First-principles data

* near-interface interstitial H atom in the Al2O3-on-Al0.25Ga0.75N(0001) stack, 4.6 Å into the Al0.25Ga0.75N from interface 1, the Ga face, (0001), of Al0.25Ga0.75N against Al2O3, bonded to 1 N at charge +1, bonded to 1 Al + 2 Ga at charge -1: TASK (remark: one site in one model; the H stays a proton, with its electrons on the stack's own atoms; its depth differs with its charge; the same calculation in HSE06 missed its lab check) effective correlation energy U (charge 0) -2.17 eV
* interstitial O in amorphous In-Ga-Zn oxide (In:Ga:Zn = 1:4:1), at a site where it rests at charge 0 as a peroxide ion, with O bonded to Ga at 2.03 Å, Ga at 2.10 Å, and O bonded to Zn at 2.03 Å, In at 2.17 Å, In at 2.25 Å: HISS (remark: a learned potential made the glass; not checked against measurements, and a related check on crystals missed; a single hole may be bound too weakly; one site in one model) effective correlation energy U -0.74 eV
* nitrogen incorporated in place of oxygen in an amorphous oxide of In, Ga and Zn in the atomic ratio 2:3:1, on a threefold-coordinated O site with Ga (1.84, 1.85 Å) and In (2.16 Å) neighbors in the pristine host: HISS (remark: a learned potential made the glass; not checked against measurements, and a related check on crystals missed; a single hole may be bound too weakly; one site in one model) effective correlation energy U 1.32 eV
* one N atom replacing one O atom in amorphous In-Ga oxide (In:Ga atomic ratio 1:5), site: O, original bonds: O–Ga 1.84 Å, O–Ga 1.84 Å, O–Ga 1.92 Å: DFT-r2SCAN (remark: a learned potential made the glass; not checked against measurements, and a related check on crystals missed; a single hole may be bound too weakly; one site in one model; includes a lasting rearrangement of the glass) effective correlation energy U 0.01 eV
* molecule of O2 occupying an interstice of the amorphous Ga2O3 network, cavity-adjacent position occupied in the 0 charge state by spin-triplet O2, both O atoms uncoordinated by metal: HISS (remark: a learned potential made the glass; not checked against measurements, and a related check on crystals missed; one site in one model) effective correlation energy U -1.44 eV
* interstitial O in amorphous In-Zn oxide (In:Zn = 2:1), at a site where it rests at charge 0 as a peroxide ion, with O bonded to In at 2.11 Å, In at 2.23 Å, and O bonded to Zn at 1.97 Å, In at 2.20 Å: HSE06 (relaxed in HSE06) (remark: a learned potential made the glass; not checked against measurements, and a related check on crystals missed; one site in one model) effective correlation energy U -0.74 eV
* •Si≡C3 defect near the SiO2/4H-SiC(1-100) interface, 0.4 Å on the 4H-SiC side of interface 2: DFT-HSE06 (remark: one site in one model; a nearby site is lower; a lower state of another sort isn't counted; this method failed its lab check) effective correlation energy U (charge 0) 0.46 eV
* interstitial O2 in a-InGaZnO with In:Ga:Zn = 10:1:1, site: beside a void, form at q = 0: triplet O2, metal bonds: none on the first O, In at 2.43 Å on the second O: DD-PBE0 (remark: a learned potential made the glass; not checked against measurements, and a related check on crystals missed; one site in one model) effective correlation energy U 0.33 eV
* O-O dimer formed by self-trapped holes (peroxide, defect charge +2) in a-InGaZnO4 prepared at a cooling rate of 3 K/ps, within a few Å of an O site at EV, original Zn–O bond distances 1.89/1.94/1.99/2.10 Å: DFT-HSE06 (remark: a learned potential made the glass; not checked against measurements, and a related check on crystals missed; a single hole may be bound too weakly; one site in one model; a lower form of another sort isn't counted) effective correlation energy U -1.55 eV
* near-interface Ga dangling bond with three N back-bonds at SiO2 on both polar faces of GaN, interface 1 (SiO2 on Ga-polar GaN(0001)), 0.7 Å into the GaN: HISS (remark: one site in one model; the same calculation in HSE06 failed its lab check on Si and SiC) effective correlation energy U (charge 0) 0.93 eV
* defect of charge +2 consisting of holes self-trapped as a peroxide in an amorphous oxide of indium, gallium and zinc in the atomic ratio 5:1:3, within a few Å of an O site at the valence band maximum, originally coordinated to one Zn (1.89 Å) and three In (2.07, 2.24, 2.24 Å): DFT-HSE06 (remark: a learned potential made the glass; not checked against measurements, and a related check on crystals missed; a single hole may be bound too weakly; one site in one model) effective correlation energy U -0.48 eV
* interstitial H near the interface of monoclinic HfO2(001) on amorphous SiO2, 4.4 Å into the amorphous SiO2 from interface 2, bonded to 1 O at charge +1, bonded to 1 Si at charge -1: DFT-HSE06 (remark: one site in one model; its depth differs with its charge; this method missed its lab check) effective correlation energy U (charge 0) -2.06 eV
* nitrided SiO2 on Si(001), Si dangling bond (backed by three Si, a model of the Pb1 centre) near the interface, 0.6 Å into the Si from interface 2: HISS (remark: one site in one model; the same calculation in HSE06 failed its lab check) effective correlation energy U (charge 0) 1.26 eV
* interstitial O atom in the vicinity of the a-HfO2/a-InGaZnO4 interface, 0.5 Å into the amorphous HfO2 from interface 1, bonded to 1 O + 1 Zn at charge +2, bonded to 1 Hf + 1 In + 1 Zn at charge -2: TASK (remark: one site in one model; a broken-symmetry spin state; its depth differs with its charge; the same calculation in HSE06 missed its lab check) effective correlation energy U (charge +1) 0.18 eV
* O-vacancy defect near the interface of an amorphous Al2O3 film on amorphous SiO2, distance to interface 1 = 5.2 Å, in a-Al2O3, Al coordination number 4: HISS (remark: one site in one model; a nearby site is lower; a lower state of another sort isn't counted; includes a wider rearrangement of the stack; not converged with the cell's size; a lower structure may be missing; the same calculation in HSE06 missed its lab check) effective correlation energy U (charge +1) -1.01 eV
* interstitial Ag atom in the vicinity of the a-HfO2/a-In3GaZn2O8 interface, 0.5 Å into the amorphous In3GaZn2O8 from interface 2, bonded to 4 O at charge +3, bonded to 3 O + 1 Zn at charge +1: DFT-r2SCAN (remark: one site in one model; includes a wider rearrangement of the stack; the same calculation in HSE06 missed its lab check) effective correlation energy U (charge +2) 0.22 eV